Calculated properties

r2SCAN predicts that TiAlCu3 (space group R3m, rhombohedral) (remark: doubtful: it includes the strain energy of another functional's geometry) has an alloy formation enthalpy from the I4/m parent compounds TiCu4 and TiAl4 of -37.79 meV atom⁻¹.